Calculated properties

ZrHf2C2 in Immm was studied in HSE, where its formation energy equals -0.87 eV per atom. Within TM, Hf4IrAu in P4/mmm is found to have a volume of 19.1 Å³ per atom. Ag4Ge2S4TeSe in Cm was studied in GGA-PBEsol, where its bulk modulus equals 59 GPa. Zn5NiO6 in C2/m was studied in r2SCAN+rVV10, where its mean electron effective mass equals 0.24 electron masses. Within PET-OMat-S (machine-learned potential), Pt6In2N in Fm-3m (remark: doubtful: the cell is unstable against strain in DFT) is found to have a shear modulus (Hill average) of 7.77 GPa, a Young's modulus (Hill average) of 22.98 GPa, an elastic constant C11 of 213.8 GPa, an elastic constant C12 of 167.9 GPa, an elastic constant C44 of 2.97 GPa and a Poisson's ratio (Hill average) of 0.479. Rb2CsTcO4 in I-4 was studied in r²SCAN, where its static dielectric constant equals 9.0. zinc-blende aluminum phosphide in F-43m (+4.5% shear strain between [110] and [001]) was studied in TM, where its energy relative to the unstrained cell equals 7.897 meV/atom and its shear stress equals 2.780 GPa. MgNdCo2P2 in P-3m1 was studied in SevenNet-l3i5 (machine-learned potential) (remark: without LO-TO splitting), where its highest zone-center phonon frequency equals 350 cm⁻¹. Within r²SCAN, Sc3SeS in P2/m is found to have a lowest optical phonon at the zone centre (negative if imaginary) of 112.4 cm⁻¹. Within PBEsol+U, MgCuO2 in Cmme (-1.5% uniaxial strain along [010]) is found to have a density of states within about 0.2 eV of the Fermi level of 0.244 states/eV per atom. PbCd3Se2S2 in C2 was studied in r²SCAN, where its volume equals 28.9 Å³ per atom. RuNO2F6 in Cmmm (at 3 GPa) was studied in SevenNet-0+D3(BJ) (machine-learned potential), where its volume equals 12.5 Å³ per atom.